Simulation summary

Crystal; Space group; System; Functional; Remark; Result
monoclinic Ba₂RuO₂Se₂; C2/m, #12; -; DFT (r2SCAN); -; "lattice parameter along the a axis 12.36 Å; b 4.033 Å; cell parameter along the c axis 7.230 Å; D_calc 6.038 g/cc; average nearest-neighbor distance ⟨dNN⟩ 2.309 Å; conventional-cell β 120.3 °"
Sr4SbBr5; C2/m; neutral Sb-on-Br antisite (site 2 of 3), 30-atom cell, from the pure elements; MACE-MPA-0 (machine-learned potential); -; E_form 3.59 eV
HfZr2PtTe8; P3m1; neutral Te vacancy (site 3 of 8), 36-atom cell, from the pure elements; rVV10; -; E_form 2.60 eV
(110)-oriented orthorhombic Ge₃C₂ surface; Imm2, #44; 4.9 Å thick; DFT (PBEsol); doubtful; work function 5.02 eV
(11-20)-oriented rhombohedral Na₂TiTeO₆ surface; R-3, #148; 10.8 Å thick; DFT (PBEsol); -; ionization energy 6.74 eV
In8P7As; Pmmm; neutral P vacancy (site 3 of 4), 32-atom cell, from the pure elements; hybrid DFT (HSE06); doubtful: it includes the strain energy of another functional's geometry; E_form -0.36 eV
hexagonal intermetallic Ba₃Mg₃Cu₂Au; P-6, #174; -; PET-OMAD-S (machine-learned potential); -; "aggregate shear-wave velocity VS 1.251 km s⁻¹; θD^el 139.0 K"
orthorhombic ErSeI; Pmmn, #59; two-dimensional crystal, 1-layer-thick film; rVV10; not the ground state; ionization energy 6.22 eV
orthorhombic scandium gallium silicide Sc₅Ga₂Si; Fmmm, #69; Mg dopant on a Sc site (11-fold site), sublattice concentration 1/20; PET-OMAD-S (machine-learned potential); -; energy of substitution 0.71 eV
tetragonal cadmium tin sulfide Cd₄SnS₅; I4/mmm, #139; neutral Cd vacancy defect (site 2 of 2), pure-element reservoirs, 50-atom supercell; BEEF-vdW; doubtful: it includes the strain energy of another functional's geometry; E_form 0.92 eV
SrMg2PtIn; I4mm; -; optB86b-vdW; -; D(E) averaged from about 0.4 eV below to about 0.4 eV above EF 0.534 states/eV per atom
orthorhombic MgGeN₂; Pna2₁, #33; B dopant on a Ge site, sublattice concentration 1/8; MVS; -; "net spin magnetic moment per cell 0.999 μB; largest local spin magnetic moment μ_spin 0.304 μB"